C7H7Cl5Ru (space group P-1)
functional: r2SCAN+rVV10 shifted to the HSE06 gap
refractive index at long wavelengths: 1.85
electronic permittivity: 3.41
refractive index at 589 nm: 1.89
birefringence at long wavelengths: 0.111
birefringence at 589 nm: 0.131
Abbe number: 26

HfNbAs (space group Pnma)
functional: r²SCAN
field gradient Vzz (Hf): 4.89 ×10²¹ V/m²
field gradient's asymmetry (Hf): 0.69
quadrupole coupling size (Hf): 398 MHz
highest NQR line (Hf): 81.0 MHz
field gradient Vzz (Nb): -5.33 ×10²¹ V/m²
field gradient's asymmetry (Nb): 0.39

RbPbSnBr5 (space group C2/c)
functional: r2SCAN+rVV10
energy above hull: 81 meV/atom
cohesive energy: 3.01 eV/atom
density: 4.41 g/cm³
formation energy with spin-orbit coupling: -1.123 eV/atom

TiFeZn4 (space group F-43m)
functional: r²SCAN
field gradient Vzz (Ti): 0.00 ×10²¹ V/m²
field gradient Vzz (Fe): 0.00 ×10²¹ V/m²
field gradient Vzz (Zn): -0.79 ×10²¹ V/m²
field gradient's asymmetry (Zn): 0.00
quadrupole coupling size (Zn): 2.33 MHz
highest NQR line (Zn): 0.699 MHz